{"formula": "alpha-Ge", "case": "point defect Ti_{i}, at the measured lattice, charge +2, spin 1, about C3v symmetry, nucleus: Ge with 4 Ge at 2.43 to 2.52 Å and 1 Ti at 2.61 Å, 2.61 Å from the atom with the most spin", "xc": "r²SCAN on HSE06 geometries", "remark": "a mean over unlike nuclei or directions; the isotropic part lacks core polarization", "isotropic ⁷³Ge hyperfine coupling a [MHz]": 1.79, "axial ⁷³Ge hyperfine coupling b (A∥ = a + 2b) [MHz]": 0.48}
{"formula": "rutile GeO2", "case": "Si_{Ge}–As_{Ge} complex, charge 0, spin 1/2, about C2v symmetry, nucleus: Ge with 6 O at 1.86 to 1.91 Å, 3.48 Å from the atom with the most spin, mean of 2 alike", "xc": "DFT-HSE06", "remark": "this charge is never the stable one; the isotropic part lacks core polarization", "isotropic ⁷³Ge hyperfine coupling a [MHz]": -17.2, "axial ⁷³Ge hyperfine coupling b (A∥ = a + 2b) [MHz]": -0.28}
{"formula": "zinc-blende SiGe", "case": "point defect Ni_{Si}, an ordered alloy, charge +1, spin 1/2, about C3v symmetry, nucleus: Ge with 1 Ni at 2.31 Å and 3 Si at 2.41 Å, 2.31 Å from the atom with the most spin", "xc": "r²SCAN on HSE06 geometries", "remark": "sensitive to the k-mesh; rough, as it's sensitive to the k-mesh; the isotropic part lacks core polarization", "isotropic ⁷³Ge hyperfine coupling a [MHz]": -58.1, "axial ⁷³Ge hyperfine coupling b (A∥ = a + 2b) [MHz]": -8.53}